First-principles data

At the r2SCAN+rVV10 level, Zn adatom on a freestanding 2H-WSe2 monolayer (remark: not checked against measurements) shows a formation energy in the 0 charge state from hcp Zn of 1.50 eV.